DFT results

[PBEsol+D3] hexagonal LiCaP (P63/mmc): Debye characteristic temperature from elastic data = 557.0 K
[PBEsol] hexagonal FePd5 (P-62m): Debye characteristic temperature from elastic data = 327.5 K
[optPBE-vdW] trigonal Zn3Se2Te (P3m1): Debye characteristic temperature from elastic data = 239.7 K
[PBEsol] TiZn2Ge (P4/mmm): Debye characteristic temperature from elastic data = 415.6 K
[PBEsol] tetragonal TiTaMoRu (P4mm): Debye characteristic temperature from elastic data = 373.4 K
[PBEsol] monoclinic PbGe2Si5 (Cm): Debye characteristic temperature from elastic data = 373.9 K
[BEEF-vdW] BaSrCu2S2F2 (P4mm): Debye characteristic temperature from elastic data = 290.9 K
[PBEsol] KAlSeS (C2): Debye characteristic temperature from elastic data = 160.9 K
[PBEsol] tetragonal BeZnS2 (I-42d): Debye characteristic temperature from elastic data = 482.4 K
[LDA] trigonal ordered Zn0.5Cd0.5HOCl (P3m1): Debye characteristic temperature from elastic data = 270.3 K
[PET-MAD-S 1.6 (machine-learned potential)] InGaSb2 (I-42d): Debye characteristic temperature from elastic data = 219.3 K
[r²SCAN] BaPbHf2O6 (Imm2): Debye characteristic temperature from elastic data = 424.8 K
[PBEsol] orthorhombic ZrAlB4 (Pmma), superlattice, 2/2 stacking: Debye characteristic temperature from elastic data = 899.5 K
[rigid-ion Morse (force field)] Zn8SnGe3O16 (Cm) (remark: doubtful: the cell isn't fully relaxed): Debye characteristic temperature from elastic data = 510.7 K
[HSE06] tetragonal Zr2CO (P4/mmm): Debye characteristic temperature from elastic data = 655.7 K
[PBEsol] trigonal LiHf2N3 (P-3m1): Debye characteristic temperature from elastic data = 447.2 K